According to B2GP-PLYP-D3(BJ)//ωB97X-D3(BJ), the gas-phase DEA channel AlH(NiPr₂) + e⁻ → AlH⁻ + NiPr₂ (remark: not checked against measurements) has a 0 K thermochemical limit for the reaction of 2.37 eV.
At the ωB97M-V//ωB97X-D3(BJ) level, the gas-phase dissociative ionization e⁻ + Se(tBu)Cl → Se(tBu) + Cl⁺ + 2 e⁻ (remark: not checked against measurements) shows a 0 K thermochemical limit for the reaction of 15.73 eV.
At the B2GP-PLYP-D3(BJ)//ωB97X-D3(BJ) level, electron ionization of gaseous Ga(SiCl₃)Cl₂ with neutral loss of GaCl₂ to leave SiCl₃⁺ and 2 free electrons (remark: not checked against measurements) shows a 0 K thermochemical limit for the reaction of 10.72 eV.
At the r2SCAN-D4//ωB97X-D3(BJ) level, dissociative ionization of gaseous YO(OH) into Y(OH) + O⁺ + 2 e⁻ by electron impact (remark: not checked against measurements) shows a 0 K thermochemical limit for the reaction of 20.33 eV.
At the PBE0-D3(BJ)//ωB97X-D3(BJ) level, the gas-phase ion-pair formation e⁻ + W(CO)5(CNMe) → W(CO)4(CNMe)⁻ + CO⁺ + e⁻ (CNMe: methyl isocyanide) (remark: not checked against measurements) shows a 0 K thermochemical limit for the reaction of 14.25 eV.
According to PBE0-D3(BJ)//ωB97X-D3(BJ), the gas-phase dissociative electron attachment e⁻ + InF3(OMe2) → InF2(OMe2) + F⁻ (remark: not checked against measurements) has a 0 K thermochemical limit for the reaction of 1.33 eV.
At the CCSD(T)//ωB97X-D3(BJ) level, the gas-phase dissociative electron attachment e⁻ + c-C3H6 → C3H5⁻ (SMILES [CH]1CC1) + H (parent molecule: cyclopropane) (remark: not checked against measurements) shows a 0 K thermochemical limit for the reaction of 4.24 eV.
At the PBE0-D3(BJ)//ωB97X-D3(BJ) level, the gas-phase dissociative ionization e⁻ + SnMe(OH)2 → SnMe(OH)⁺ + OH + 2 e⁻ (remark: not checked against measurements) shows a 0 K thermochemical limit for the reaction of 10.52 eV.